DFT results

tetragonal MgSc$_2$Si$_2$ (space group P4/mbm), Nb-for-Sc substitution, site fraction 1/12 | PBEsol | ΔE$_{sub}$ 0.85 eV
orthorhombic TaFeSi (space group Pnma), (100) face, film thickness 9.2 Å | LDA (remark: doubtful: the result may owe much to the strain of another method's geometry) | density of states within about 0.2 eV of the Fermi energy 0.899 states/eV per atom | spin polarization P close to the Fermi level -13.85 % | maximum local spin moment 1.558 μ_B
Co2Ga3 (space group P-3m1) | vdW-DF2 | density of states within about 0.4 eV of the Fermi energy 0.780 states/eV per atom
monoclinic ordered Sn$_{0.5}$Ge$_{0.5}$Se (space group P2$_1$/c), 2D slab, thickness 1 layer | TM | VBM depth below vacuum 4.64 eV
cubic CoNiZn$_2$ (space group Fm$\bar{3}$m), Li-for-Ni substitution, site fraction 1/8 | r2SCAN | ΔE$_{sub}$ 0.13 eV
tetragonal Ga$_4$NPAs$_2$ (space group I$\bar{4}$2m) | PET-MAD-S 1.6 (machine-learned potential) | volume per atom 18.8 A^3/atom
CrSbSe3 (space group Pnma), Hg substituting for Sb, 1 in 8 | PBEsol | ΔE$_{sub}$ 0.97 eV
orthorhombic Ti$_3$W (space group Cmcm), neutral Ti vacancy defect (14-fold site), tungsten-rich, 32 atoms/cell | HSE06 (remark: doubtful: it includes the strain energy of another functional's geometry) | formation enthalpy 1.96 eV
tetragonal W$_8$Mo (space group I4/mmm), (110) face, film thickness 20.0 Å | PBEsol | surface energy per unit area 3.56 J/m2
tetragonal MoRh$_2$Zn (space group P4/mmm) | PBEsol | density of states within about 0.2 eV of the Fermi energy 0.599 states/eV per atom | mean Fermi velocity ⟨v$_F$⟩ 5.443 10⁵ m/s | Voigt–Reuss–Hill shear modulus 116.4 GPa | VRH-averaged elastic modulus E 300.4 GPa | C11 428.2 GPa | C12 121.0 GPa
hexagonal SrAuP (space group P$\bar{6}$m2), (11$\bar{2}$0) face, film thickness 4.3 Å | HSE06 | electron affinity 2.54 eV
cubic Rb$_2$PtH$_6$ (space group Fm$\bar{3}$m), Cs-for-Rb substitution, site fraction 1/16 | PBEsol | ΔE$_{sub}$ 0.03 eV
orthorhombic ordered Hg$_{0.5}$Zn$_{0.5}$Te (space group Pmn2$_1$), Se-for-Te substitution (next to 3 Hg and 1 Zn), site fraction 1/16 | SevenNet-l3i5 (machine-learned potential) | ΔE$_{sub}$ -0.15 eV
monoclinic BaSn$_2$O$_3$ (space group C2/c), (110) face, film thickness 10.0 Å | MACE-MPA-0 (machine-learned potential) | surface energy per unit area 0.30 J/m2
orthorhombic HfSnO$_4$ (space group Pmmm) | r2SCAN | a-axis length 3.206 angstrom | unit-cell edge length b 6.795 angstrom | c 6.802 angstrom
Ba-122 (Ba122) | WC | density of states within about 0.4 eV of the Fermi energy 0.846 states/eV per atom
Zr$_6$C$_2$N, (101) slab, ~10 Å thick ({301} of the parent tetragonal lattice), outermost C replaced by B | HSE06 | calculated VBM–CBM gap 0.00 eV
Pb3TeSeBr2 (space group P-1) | r2SCAN | harmonic mean of the directional hole effective masses 0.397 m_0 | enthalpy of mixing ΔH$_{mix}$ from the C2/m end members Pb$_3$Te$_2$Br$_2$ and Pb$_3$Se$_2$Br$_2$ 9.164 meV/atom
CuAu-ordered copper indium sulfide, Hg-for-In substitution, site fraction 1/8 | LDA (remark: doubtful: it includes the strain energy of another functional's geometry) | ΔE$_{sub}$ 1.15 eV
rhombohedral barium hexafluoroplumbate (space group R$\bar{3}$), (11$\bar{2}$0) face, film thickness 7.4 Å | PBEsol | VBM depth below vacuum 9.34 eV
hexagonal TiMoAlC (space group P6$_3$mc), (11$\bar{2}$0) face, film thickness 7.5 Å | PBEsol | surface energy per unit area 2.84 J/m2
W2SSe2Te (space group P3m1), neutral Se vacancy (site 1 of 2), 24-atom cell | GW (G₀W₀@r²SCAN) | calculated maximum bandgap in the neighbourhood of the Fermi energy 0.906 eV | calculated occupied-unoccupied gap 0.906 eV
orthorhombic ordered Hg$_{0.5}$Zn$_{0.5}$S (space group Pmc2$_1$), (010) face, film thickness 13.8 Å | r²SCAN+D3(BJ)-ATM | VBM depth below vacuum 5.89 eV
orthorhombic Zr$_2$Zn$_3$In$_3$ (space group Pmmm), Mo-for-Zr substitution, site fraction 1/8 | r²SCAN+SOC (remark: doubtful: it includes the strain energy of another functional's geometry) | ΔE$_{sub}$ 2.27 eV
tetragonal SrZn$_2$Al$_2$ (space group I4/mmm), (100) face, film thickness 6.3 Å | r2SCAN | surface energy per unit area 1.08 J/m2
monoclinic Cu$_3$PtZn (space group C2/c) | r2SCAN | average distance d$_{avg}$ from Cu to the 12 nearest atoms 2.617 angstrom
tetragonal BaAuIn$_2$Ge (space group I4mm), Cd-for-In substitution, site fraction 1/10 | r2SCAN (remark: doubtful) | ΔE$_{sub}$ 0.19 eV
orthorhombic Zr$_2$CuSi$_4$ (space group Cmcm), (001) face, film thickness 7.3 Å | HSE06 | density of states within about 0.2 eV of the Fermi energy 0.307 states/eV per atom
tetragonal CoAg$_2$Cu$_2$ (space group I4/mmm) | EAM (force field) | incompressibility 119 GPa
tetragonal Ti$_3$Mo$_2$Co (space group P4/mmm) | r²SCAN+rVV10 | calculated VBM–CBM gap 0.00 eV
ε-titanium monoxide, Cr-for-Ti substitution (3-fold site), site fraction 1/18 | PBEsol (remark: doubtful: differences from other cells or methods may come from unequal k-meshes, smearings or other settings) | maximum local spin moment 1.972 μ_B
monoclinic TaMo$_2$S$_6$ (space group Cm) | HISS | density of states within about 0.2 eV of the Fermi energy 0.194 states/eV per atom